First-principles data

The (110) face of Co3ZnC in Pm-3m (half a plane of Co termination above CoZnC) was studied in DFT-r2SCAN, where its mean tensile surface stress (τ_11 + τ_22)/2 equals 0.5 N/m. The (110) face of MgMnGe2O6 in C2/c (O termination above Mn) was studied in r2SCAN+U, where its mean tensile surface stress (τ_11 + τ_22)/2 equals 1.7 N/m. Within DFT-r2SCAN, the (110) face of L12 ScGa3 in Pm-3m (half a plane of Ga termination above ScGa) is found to have a mean tensile surface stress (τ_11 + τ_22)/2 of 1.3 N/m. The (100) face of cubic TiS2 (TiS2 termination above TiS2) was studied in DFT-r2SCAN, where its mean tensile surface stress (τ_11 + τ_22)/2 equals 0.2 N/m. Within DFT-r2SCAN, the (101) face of SmRh2B2C in I4/mmm (half a plane of Sm termination above Rh) is found to have a mean tensile surface stress (τ_11 + τ_22)/2 of 1.6 N/m. Within r2SCAN+rVV10, the (131) surface of Sn5Te6 in C2/m (ending in Sn5Te6 over Sn5Te6) is found to have a mean tensile surface stress (τ_11 + τ_22)/2 of 0.4 N/m. Within DFT-r2SCAN, the (211) face of SrGeO3 in Pm-3m (half a plane of O termination above SrGeO) is found to have a mean tensile surface stress (τ_11 + τ_22)/2 of 0.0 N/m. The (10-10) face of Zr6CN in P-31c (half a plane of Zr4N2 termination above Zr4C) was studied in DFT-r2SCAN, where its mean tensile surface stress (τ_11 + τ_22)/2 equals 2.0 N/m. The (10-10) surface of Zr2Te3 in R-3 (ending in Zr2Te3 over Zr2Te3) was studied in r2SCAN+rVV10, where its mean tensile surface stress (τ_11 + τ_22)/2 equals 0.0 N/m. The (100) face of epsilon-Fe5Al8 (4 Al termination above 2 Fe) was studied in DFT-r2SCAN, where its mean tensile surface stress (τ_11 + τ_22)/2 equals 1.7 N/m. The (100) surface of UCo in I213 (ending in Co over U) was studied in DFT-r2SCAN, where its mean tensile surface stress (τ_11 + τ_22)/2 equals 2.1 N/m. The (11-20) face of Sn3GeTe4 in R3m (half a plane of Sn2Te2 termination above SnGeTe2) was studied in r2SCAN+rVV10, where its mean tensile surface stress (τ_11 + τ_22)/2 equals 0.0 N/m. The (310) face of Nb5Te4 in I4/m (Te termination above Nb, Te and Nb) was studied in DFT-r2SCAN, where its mean tensile surface stress (τ_11 + τ_22)/2 equals 0.4 N/m. The (11-21) face of RbAu5 in P6/mmm (half a plane of Au termination above RbAu4) was studied in DFT-r2SCAN, where its mean tensile surface stress (τ_11 + τ_22)/2 equals 1.1 N/m. Within DFT-r2SCAN, the (010) face of CaLaZn3 in Cmcm (Ca termination above Zn) is found to have a mean tensile surface stress (τ_11 + τ_22)/2 of 0.8 N/m. The (001) face of NbNiB in Cmcm (NbNiB termination above NbNiB) was studied in DFT-r2SCAN, where its mean tensile surface stress (τ_11 + τ_22)/2 equals 2.7 N/m. The (011) surface of Ho2Cu(SO4)2(TeO3)2 in P-1 (ending in half a plane of O over half a plane of S2O2, O, half a plane of O and Ho) was studied in DFT-r2SCAN (remark: 4f levels left out), where its mean tensile surface stress (τ_11 + τ_22)/2 equals 0.6 N/m. Within r2SCAN+rVV10, the (210) face of rock salt BaTe in Fm-3m (BaTe termination above BaTe) is found to have a mean tensile surface stress (τ_11 + τ_22)/2 of 0.3 N/m. Within DFT-r2SCAN, the (100) face of A15 V3Pd (half a plane of V termination above V2Pd) is found to have a mean tensile surface stress (τ_11 + τ_22)/2 of 1.5 N/m. Within DFT-r2SCAN, the (0001) face of Zr5AlSb3 in P63/mcm (half a plane of Zr2Al termination above Zr3Sb3) is found to have a mean tensile surface stress (τ_11 + τ_22)/2 of 2.1 N/m. The (001) face of Ruddlesden-Popper Ba2ZrO4 (O termination above Ba) was studied in DFT-r2SCAN, where its mean tensile surface stress (τ_11 + τ_22)/2 equals 1.5 N/m. The (110) face of Ti2CN in P4/mmm (Ti2CN termination above Ti2CN) was studied in DFT-r2SCAN, where its mean tensile surface stress (τ_11 + τ_22)/2 equals 3.8 N/m. The (111) face of beta1-Cu3Al in Fm-3m (half a plane of Cu termination above Cu and Al) was studied in DFT-r2SCAN, where its mean tensile surface stress (τ_11 + τ_22)/2 equals 0.7 N/m. Within DFT-r2SCAN, the (11-20) face of Mg13Ir3 in R-3c (half a plane of Mg termination above 2 Mg) is found to have a mean tensile surface stress (τ_11 + τ_22)/2 of 0.8 N/m.